HSE06 run on tetragonal NdCdCr2O8 [I-4m2] (remark: 4f levels left out) finished: calculated E_g^dir = 1.74 eV
r2SCAN run on orthorhombic La3CuSn2 [Pnma] finished: net magnetization = 0.32 Bohr magnetons per atom